Computed values

Task: estimate the PBEsol result for ordered Cd0.5Zn0.5Se (I-42d).
Answer: average volume per atom 25.0 Å³/atom

Task: estimate the MEAM (force field) result for MnCo (Pmma) (4 GPa) (remark: without LO-TO splitting).
Answer: ω_max(Γ) 267 cm-1